{"formula": "amorphous In-Zn oxide (In:Zn = 5:1)", "case": "O atom (bonded to 4 In; 3.97 Å from the defect) at interstitial H (charge +1; as a hydroxyl; nearest metals In at 2.6 Å, In at 2.6 Å, In at 2.6 Å, In at 2.8 Å and In at 3.4 Å)", "xc": "r2SCAN", "remark": "not checked against measurements; a learned potential made the glass; without the cell's charged background, about 0.2 eV higher per unit of positive charge; with the core hole its sign may differ", "initial-state O 1s core-level shift (CLS) from the mean O binding energy in the defect-free film [eV]": 0.12, "defect-induced initial-state shift in the O 1s binding energy of the same atom [eV]": 0.00}
{"formula": "amorphous In-Zn oxide (In:Zn = 2:1)", "case": "O atom (neighbours Zn at 1.95 Å (which has 4 O), Zn at 1.99 Å (4 O), In at 2.14 Å (5 O), In at 2.52 Å (6 O); 3.9 Å from the defect) at an O vacancy (charge +2; the missing O was bonded to 4 In; nearest metals In at 2.3 Å, In at 2.4 Å, In at 2.5 Å, In at 2.8 Å and Zn at 3.4 Å), 1 eV broadening, energy scale calibrated to ZnO's measured peak", "xc": "r2SCAN with half a core hole", "remark": "such values missed their lab check; a learned potential made the glass", "O K-edge absorption onset at a cross section of 0.25 Mb [eV]": 531.18, "O K-edge absorption centroid position in the 528–548 eV window [eV]": 538.45, "O K-edge NEXAFS peak position (1st of 3) [eV]": 533.2, "absorption peak position E_peak at the O K edge (peak 2 of 3) [eV]": 537.9, "E_peak (O K-edge absorption, peak 3 of 3) [eV]": 543.1}
{"formula": "monoclinic ZrO2", "case": "Pd(Zr), charge -3, spin 1/2, about C1 symmetry, nucleus: Zr with 7 O at 2.06 to 2.32 Å, 2.93 Å from the atom with the most spin", "xc": "PBEsol on HSE06 geometries", "remark": "hardly checked against measurements for such a metal; the isotropic part is numerically unsure by about 3 MHz; the isotropic part lacks core polarization", "isotropic ⁹¹Zr HFCC [MHz]": 2.64}
{"formula": "amorphous Ga-Zn-O with Ga:Zn = 1:2", "case": "O atom (bonded to 1 Ga and 3 Zn; 3.66 Å from the defect) at interstitial H (charge +1; as a hydroxyl; nearest metals Ga at 2.5 Å, Zn at 2.6 Å, Zn at 2.7 Å, Ga at 2.8 Å and Zn at 3.0 Å)", "xc": "r2SCAN", "remark": "not checked against measurements; a learned potential made the glass; includes a lasting rearrangement of the glass; without the cell's charged background, about 0.2 eV higher per unit of positive charge; with the core hole its sign may differ", "initial-state O 1s core-level shift (CLS) from the mean O binding energy in the defect-free film [eV]": 0.36, "defect-induced initial-state shift in the O 1s binding energy of the same atom [eV]": 0.16}
{"formula": "C2H2* dissociation to CHC* and H* on the Al/Rh-terminated RhAl(110) surface at a preadsorbed Al coverage of 15.8 nm⁻²", "case": "cell cross-section 1.01 nm^2", "xc": "rev-vdW-DF2", "remark": "this method missed its lab check on clean surfaces' barriers; the surface itself rearranges", "reaction barrier measured from the adsorbed reactant [eV]": 1.69, "Ea,app (from the gas-phase reactant) [eV]": -0.29, "TS energy shift, covered minus clean surface, gas-referenced [eV]": 0.60}
{"formula": "alpha-cristobalite SiO2 (101) surface carrying 4.9 × 10¹⁴ single silanols/cm²", "case": "band of the bend of OH bonded to Si (mixed with the Si-O stretch of OH bonded to Si; the 2nd highest in wavenumber of 3 such; one mode per cell) at the reacting site before the step Sn-O-H* + HfCl4 → Sn-O-HfCl3* + HCl (earlier: SnCl4 binds at O-H and loses Cl as HCl, then H2O replaces the grafted group's Cl with OH, releasing HCl (three times)), supercell cross-section 1.6 nm²", "xc": "r2SCAN+rVV10", "remark": "not checked against measurements", "out-of-plane IR intensity per cell [km/mol]": 16}
{"formula": "solid InF3", "sg": "R-3c", "case": "etch reaction InF3(s) + Hacnac(g) → InF2(acnac)(g) + HF(g) (acnac = 4-iminopent-2-en-2-olate)", "xc": "RPBE//r2SCAN+rVV10", "remark": "only r2SCAN+rVV10 has a lab check's verdict", "energy change of the overall reaction per etched atom [eV]": 1.32}
{"formula": "wurtzite ZnO", "case": "Ir(Zn), μ_tot(q = +2) = 1 μB, μ_tot(q = +1) = 2 μB", "xc": "HISS", "remark": "such values missed their lab check", "Franck–Condon energy EFC in final charge state +2, from the ground-state geometry of initial charge state +1 [eV]": 1.14, "electron–phonon coupling strength (Huang–Rhys factor) in charge state +2, from the geometry of charge state +1": 33, "effective mode energy in charge state +2, one-dimensional +2/+1 configuration coordinate [meV]": 31, "Franck–Condon energy EFC in final charge state +1, from the ground-state geometry of initial charge state +2 [eV]": 1.20, "electron–phonon coupling strength (Huang–Rhys factor) in charge state +1, from the geometry of charge state +2": 35, "effective mode energy in charge state +1, one-dimensional +2/+1 configuration coordinate [meV]": 31}
{"formula": "grain boundary diffusion of Ru along the Σ5 (210)[001] symmetric tilt grain boundary in fcc Ir", "xc": "RPBE", "remark": "the same calculation in r2SCAN missed its lab check", "substitutional ruthenium energy relative to the most stable ruthenium state there [eV]": 0.00, "relative energy of the substitutional Ru–vacancy pair on Ir sites, referenced to the most stable Ru state there [eV]": 1.31, "energy of the Ru interstitial/interstitialcy relative to the lowest-energy Ru configuration there [eV]": 1.75}
{"formula": "AbC CaB-stacked SnSSe on ZrS2, with SnSSe ordered S-Sn-Se from the bottom", "case": "registry given bottom first, anions in caps, strained to a shared lattice constant a", "xc": "HSE06-D3(BJ) on r2SCAN+rVV10 geometries", "remark": "not checked against measurements; sensitive to the layer spacing, which this method didn't relax", "total energy referenced to the AbC AbC stacking order [meV per unit cell]": 119.68}
{"formula": "SiIOH* dissociating to OH* + SiI* on Mo/Si-terminated tetragonal MoSi2 (110)", "xc": "harmonic transition-state theory on RPBE//rev-vdW-DF2", "log10(kf/s⁻¹) at 200 °C": -0.3, "log10(kf/s⁻¹) at 300 °C": 1.9, "log10(kf/s⁻¹) at 400 °C": 3.5, "base-10 logarithm of the per-site reverse rate constant in s⁻¹ at 300 °C and unit coverages": 5.9}
{"formula": "β-phase Si3N4(10-10) with 4.5 nm⁻² NH2 and 4.5 nm⁻² NH, with 0.8 nm⁻² NH2 exchanged for F", "case": "1.32 nm^2 surface supercell", "xc": "r2SCAN+rVV10", "pre-modification mean Bader charge of surface Si that becomes bonded to 1 added F [e]": 3.21, "post-modification mean Bader charge of surface Si bound to 1 added F [e]": 3.25, "⟨d(Si–N)⟩ of the intact back bonds before modification for surface Si bonded to 1 of the added F atoms [Å]": 1.733, "final mean length of surviving Si–N back bonds at surface Si coordinated by 1 added F [Å]": 1.710}
{"formula": "non-crystalline Al2O3 carrying 7.2 OH per nm² of surface", "case": "C atom (bonded to 2 H and 2 C) of intact adsorbed (3-aminopropyl)triethoxysilane, at a coverage of 0.45/nm²", "xc": "HSE06 ΔSCF on r2SCAN+rVV10 geometries", "remark": "not checked against measurements; one small patch, and a learned potential made the glass; the surface is metastable, as it has a lower form", "core-level C 1s binding-energy shift (relative to C bonded to 2 H and 2 C in gaseous APTES) [eV]": 0.09}
{"formula": "amorphous In-Zn-O with In:Zn = 1:2", "case": "Zn atom (neighbours O at 1.92, 1.93 and 1.94 Å; H at 1.64 Å; nearest metal In at 2.92 Å; 1.64 Å from the defect) at an O vacancy holding one H (charge +1; as H on metal; the missing O was bonded to 2 In and 1 Zn; nearest metals Zn at 1.8 Å, In at 2.0 Å, In at 2.3 Å, In at 3.2 Å and Zn at 3.5 Å)", "xc": "LAK ΔSCF on r2SCAN geometries", "remark": "not checked against measurements; a learned potential made the glass; without the cell's charged background, about 0.2 eV higher per unit of positive charge", "Zn 2p chemical shift in binding energy, referenced to the average of all Zn sites in the defect-free film [eV]": 0.23}
{"formula": "normal spinel MgAl2O4", "case": "Ru(Mg)", "xc": "r2SCAN with HSE06 band edges", "remark": "a charge may not be stable", "lowest charge state that is stable [e]": -2}
{"formula": "In-Ga-Zn oxide (amorphous, 2:1:3 metal atomic ratio)", "case": "O atom (bonded to 3 In; 3.17 Å from the defect) at an O vacancy holding one H (charge +1; as H on metal; the missing O was bonded to 2 In and 2 Zn; nearest metals Zn at 2.0 Å, In at 2.1 Å, In at 2.4 Å, Zn at 2.5 Å and Zn at 3.5 Å)", "xc": "r2SCAN", "remark": "such values missed their lab check; a learned potential made the glass", "¹⁷O quadrupole coupling C_Q (eQV_zz/h) [MHz]": 5.24, "asymmetry parameter of the nuclear quadrupole interaction": 0.58}
{"formula": "beta-Ga2O3", "case": "Li(Ga)-Cl(O) pair, charge 0, spin 1/2, on the Ga site with 4 O at a mean 1.84 Å and the O site with 3 Ga at a mean 1.91 Å, about C1 symmetry, nucleus: Ga with 6 O at 1.92 to 2.08 Å, 2.0 Å from the atom with the most spin", "xc": "r2SCAN on HSE06 geometries", "remark": "the isotropic part lacks core polarization; in a test radical the isotropic part was over 25% off the all-electron value", "A_iso(⁶⁹Ga) [MHz]": -57.6, "⁶⁹Ga anisotropic hyperfine parameter b (A∥ = a + 2b) [MHz]": -0.53}
{"formula": "hydroxylated (111) surface of bixbyite In2O3 with a bridging OH density of 3.4 nm⁻²", "case": "band of the rock of CH3 bonded to Si (mixed with the antisymmetric Si-C stretch of CH3 bonded to Si; the 3rd highest in wavenumber of 3 such; 2 modes per cell) at the reacting site after the step O-H* + SiMe3(NMe2) → O-SiMe3* + HNMe2, supercell cross-section 1.8 nm²", "xc": "r2SCAN+rVV10", "remark": "noisy force constants; the product may have lower forms", "contribution of the assigned motion to the band [%]": 70}
{"formula": "hydroxylated monoclinic HfO2(001), with 7.6 bridging OH per nm²", "case": "F atom (bonded to B; accepting an H bond from O; one of 2 alike) of intact adsorbed BF3, coverage 0.95 per nm²", "xc": "HSE06 ΔSCF on r2SCAN+rVV10 geometries", "remark": "its lab check passed, but had no case like this", "F 1s binding energy (referenced to the vacuum level of the adsorbate-free surface, calibrated to one measured line) [eV]": 691.18}
{"formula": "luzonite-type Ga3AlAs4", "case": "Mg(Al), atomically ordered alloy", "xc": "HSE06 + a hydrogenic model with r2SCAN's band mass", "remark": "not checked against measurements", "E(0/-1) - E_VBM [eV]": 0.04, "E_CBM - E(0/-1) [eV]": 1.63}
{"formula": "cubic La2O3", "sg": "Ia-3", "case": "W(i)", "xc": "DD-RSH-CAM", "remark": "a lower state may be missing; spin-orbit coupling matters here, and is left out; less sure for a partly filled d or f shell; r2SCAN misplaces the host's 4f levels; the host's gap may be too wide; this method missed its lab check", "E(+1/0) - E_VBM [eV]": 5.01, "E_CBM - E(+1/0) [eV]": 1.21}
{"formula": "clean TiN(100) surface", "case": "C atom (in C3H8N; bonded to 2 H, N and C) of the adsorbed product of the step Zr(NEtMe)4 → Zr(NEtMe)3* + NEtMe*, at a coverage of 0.86/nm²", "xc": "PBEsol ΔSCF on r2SCAN+rVV10 geometries", "remark": "its lab check passed, but had no case like this; the product may have lower forms; the hole is probably overscreened in this small cell", "C 1s core-level binding energy (CLBE, Fermi-level reference, aligned to one measured peak) [eV]": 286.26}
{"formula": "alpha-GaN", "case": "Mn(Ga)-Cd(Ga) pair, charge -1, spin 2, about Cs symmetry, nucleus: Ga with 4 N at 1.90 to 1.96 Å, 3.2 Å from the atom with the most spin, mean of 2 alike", "xc": "PBEsol on HSE06 geometries", "⁶⁹Ga quadrupole coupling constant [MHz]": -9.23, "site spin magnetisation (Voronoi-cell integration) [electrons]": 0.018}
{"formula": "reaction Ti(CH3)2Cp2* → Ti(CH2)(CH3)Cp2* + H* on Si-terminated C54-TiSi2(111) precovered with 5.5 I per nm²", "case": "cell cross-section 1.82 nm^2", "xc": "harmonic transition-state theory on optB88-vdW//rev-vdW-DF2", "remark": "the same calculation in rev-vdW-DF2 missed its lab check on clean surfaces' barriers; the layer rearranges into a higher form than its reference, and a lower one may exist; may be too fast, as any rise to the separated fragments isn't counted", "log10 of the reactive sticking coefficient at 300 °C, neglecting site blocking by the layer": -11.4}